| crystal | symmetry | system | theory | mean distance to the nearest neighbour [Å] | distance between the film's outermost nuclei [Å] | shortest distance between two atoms [Å] |
|---|---|---|---|---|---|---|
| C1 N1 Nb2(10-10) surface | P-3m1 | 5.2 Å thick film | PBEsol | 2.116 | 3.797 | 2.091 |
| ordered Hf0.5Ti0.5O2(110) surface | C2/m | 3.6 Å thick film | PBEsol | 1.875 | 2.485 | 1.762 |